Simulation summary

An O atom (bonded to 3 Si at 1.76 to 1.79 Å; 4.5 Å from the defect's centre; 5.4 Å into the amorphous SiO2 from the interface at the Si face (0001) of 4H-SiC) at an O vacancy (charge +2; 2.3 Å into the amorphous SiO2 from the interface at the C face (000-1) of 4H-SiC) in a stack of nitrided SiO2 on the 4H-SiC{0001} faces was studied in PBEsol ΔSCF on HSE06 geometries (remark: atoms' shifts narrowly missed their lab check; one small model of the interface), where its final-state shift ΔEFS(O 1s) vs. the mean line inside a-SiO2 without the defect equals -0.35 eV. Within r²SCAN ΔSCF on r²SCAN+rVV10 geometries, an O atom (bonded to C, and to 2 Zn of the surface) of intact adsorbed hexafluoroacetylacetone (enol) on hydroxylated wurtzite ZnO(0001) with a bridging OH density of 5.6 × 10¹⁴ cm⁻² (surface concentration Γ = 0.92 nm⁻²) (remark: its lab check passed, but had no case like this; the slab has an unscreened polarization field; a bond of the surface opens) is found to have a final-state contribution to the O 1s core-level shift relative to the substrate peak of 0.76 eV.